First-principles data

Formula; System; Method; Remark; a-axis lattice constant [Å]; Change in the electrostatic potential step (top vacuum minus bottom vacuum) [mV]; out-of-plane 2D switchable polarisation (magnitude of ΔP_z/2) [pC/m]
antiparallel bilayer of CdI2-type ZnBr2 on HfSe2 sliding from AbC AcB to AbC BaC stacking; anion positions in capital letters, lowest plane first, strained to remove the lattice mismatch; optB86b-vdW; not checked against measurements; 3.731; -69.0; 0.306